Calculated properties

1. P41212 MgAs4(100) on Pnma YScO3(100): r2SCAN+rVV10 with HSE06 band edges valence offset (film less substrate) 2.39 eV, conduction offset (film less substrate) -2.51 eV
2. P-3m1 SiTe2(10-10) on P4mm PbTiO3(100): r2SCAN+rVV10 (remark: this method failed a lab check: work of separation) work of separation 0.33 J/m²